TM run on Ga4 Ir1 Zn1 (I4/mcm, no. 140), neutral H(i), 24-atom simulation cell, with respect to the elemental phases (remark: doubtful: it includes the strain energy of another functional's geometry) finished: formation energy E_f = 0.2 eV
HSE06 hybrid DFT run on Ge1 Si9 Sn2 (Pmm2, no. 25), neutral V(Ge), 48-atom simulation cell, with respect to the elemental phases (remark: doubtful: it includes the strain energy of another functional's geometry) finished: formation energy E_f = 2.2 eV
DFT (PBEsol) run on Cr3 Cu2 Sb1 Se8 (R-3m, no. 166), neutral O(i), 28-atom simulation cell, with respect to the elemental phases finished: formation energy E_f = -0.2 eV
DFT-LDA run on Hf3 Pt1 S4 Se4 (Cm, no. 8), neutral V(S) (site 1 of 4), 24-atom simulation cell, with respect to the elemental phases (remark: doubtful: it includes the strain energy of another functional's geometry) finished: formation energy E_f = 2.2 eV
DFT-LDA run on CuGe2P3 (Imm2), neutral Cu vacancy, 30-atom cell, from the pure elements (remark: doubtful: it includes the strain energy of another functional's geometry) finished: formation energy E_f = 1.4 eV
DFT (PBEsol) run on Fe1 Mn2 Si1 (I4/mmm, no. 139), neutral V(Mn) (next to 4 Fe and 4 Mn), 32-atom simulation cell, with respect to the elemental phases (remark: doubtful) finished: formation energy E_f = 1.9 eV
DFT-LDA run on Al1 Ga1 In1 P3 (P21, no. 4), neutral P(Ga), 24-atom simulation cell, with respect to the elemental phases (remark: doubtful: it includes the strain energy of another functional's geometry) finished: formation energy E_f = 2.4 eV
MACE-MPA-0 (machine-learned potential) run on Al2 C4 Ta5 W1 (P-3m1, no. 164), neutral Ta(i), 48-atom simulation cell, with respect to the elemental phases (remark: doubtful: the cells may differ in a second way, such as a distortion that only some of them made, so their differences needn't come from the stated change) finished: formation energy E_f = 1.5 eV
BEEF-vdW run on La2 O3 Y1 (P-3m1, no. 164), neutral Y(La), 24-atom simulation cell, with respect to the elemental phases (remark: doubtful: it includes the strain energy of another functional's geometry) finished: formation energy E_f = 0.2 eV
HSE06 hybrid DFT run on In3Ga3P2As4 (P3m1), neutral In vacancy (next to 1 As and 3 P), 48-atom cell, from the pure elements (remark: doubtful: it includes the strain energy of another functional's geometry) finished: formation energy E_f = 4.6 eV
TM run on Al6 As5 Ga2 Sb3 (Cm, no. 8), neutral V(As) (site 3 of 5), 48-atom simulation cell, with respect to the elemental phases (remark: doubtful: it includes the strain energy of another functional's geometry) finished: formation energy E_f = 3.7 eV
DFT (PBEsol) run on Ga4PAs2Sb (Pm), neutral Ga vacancy (next to 3 As and 1 Sb), 32-atom cell, from the pure elements (remark: doubtful) finished: formation energy E_f = 2.1 eV